DFT results

MACE-MPA-0 (machine-learned potential) predicts that BaB2GeO6 [R-3] ([0001] axis strained uniaxially by -1.5%) has a strain energy Es of 0.576 meV per atom and an applied uniaxial stress (σ > 0 for tension) of -1.009 GPa. v2-sregTM predicts that VCrPt4 [Pmmm] has an electronic density of states near the Fermi level (within about 0.2 eV) of 0.783 states/eV per atom, a spin polarisation in the vicinity of the Fermi level of 23.07 % and a max. atomic spin moment ms of 2.230 Bohr magnetons. r²SCAN predicts that MgRh2CuB [P4/mmm] (remark: doubtful) has an electronic density of states near the Fermi level (within about 0.2 eV) of 0.095 states/eV per atom. rVV10 gives Zr2HfNbSe8 [C2/m] (+2% biaxial strain in the (100) plane) (remark: without LO-TO splitting) a maximum zone-center phonon frequency (no LO-TO splitting) of 239 cm⁻¹. GGA-PBEsol gives TiAg2In [P4mm] a B0 of 111 GPa. r²SCAN predicts that Ti2GaN [R3m] has a product of resistivity and electron mean free path in the ab plane of 13.24 10⁻¹⁶ Ω m² and a c-axis resistivity–mean free path product of 19.30 10⁻¹⁶ Ω m². GGA-PBEsol predicts that Fr2CsK3Cl6 [C2/m] has an elastic Debye temperature θD of 149.4 K. DFT-LDA gives HfRhP [F-43m] an elastic stiffness constant C44 of 80.51 GPa, a Poisson's ratio (Voigt–Reuss–Hill average) of 0.353, a longitudinal wave speed cL in a polycrystal of 5.171 km s⁻¹, a S-wave velocity of the polycrystalline material of 2.467 km s⁻¹ and an elastic Debye temperature θD of 322.8 K.